Calculated properties

* CaPd₃P (space group Aea2): DFT (r2SCAN) C11 181 GPa, C12 87.2 GPa, C13 63.0 GPa, C22 173 GPa, C23 75.0 GPa, C33 176 GPa